Calculated properties

ordered In0.4Ga0.4Al0.2P0.8Sb0.2 [Pm] by PBEsol -> theoretical band gap 0.0 eV
Ti3NiAg2Al15 [Cm] by r²SCAN+rVV10 -> formation enthalpy -0.1 eV per atom